First-principles data

Calculations on CaLa<sub>2</sub>Au<sub>2</sub> [P4/mbm, No. 127] with r2SCAN meta-GGA yield an ε″ (interband, 0.5 eV) of 84, an ε″ (interband, 0.75 eV) of 51, an ε″ (interband, 1 eV) of 34, an ε″ (interband, 1.25 eV) of 25, an ε″ (interband, 1.5 eV) of 23 and an ε″ (interband, 2 eV) of 11.
With r2SCAN meta-GGA, we obtain for ScZrRu [Ima2, No. 46] an ε″ (interband, 3 eV) of 17 and an ε″ (interband, 5 eV) of 8.3.